First-principles data

compound	space group	theory	result
Ni2Ta3W	Fmm2	r2SCAN meta-GGA	formation energy -0.17 eV/atom
F8OV2	Pc	a learned potential, on a structure that the potential relaxed and DFT didn't	equilibrium volume V0 from ML force field relaxation only (no DFT relaxation) 13.50 Å³/atom; energy of formation ΔEf from a machine-learned interatomic potential at the geometry optimized with that potential rather than DFT -2.621 eV/atom; MLIP energy above competing phases (MLIP-relaxed structure, no DFT relaxation) 23 meV atom⁻¹
Mg2S2TeZn	Cmc21	r2SCAN meta-GGA	formation energy -1.23 eV/atom
zinc metagermanate (ZnGeO3)	P-31c	r2SCAN meta-GGA	magnetic moment 0.00 μ_B/atom
B4Sc3Si	Pmmm	r2SCAN meta-GGA	magnetic moment 0.00 μ_B/atom
Nb4O11	P1	HSE06 hybrid DFT	calculated direct gap Eg^dir 3.72 eV; calculated E_gap with SO coupling 3.55 eV
Bi2O13Zr5	P21/c	r2SCAN meta-GGA	formation energy -3.09 eV/atom
La2HfZrTa2O12	Pc	r2SCAN meta-GGA	energy relative to competing phases 2 meV atom⁻¹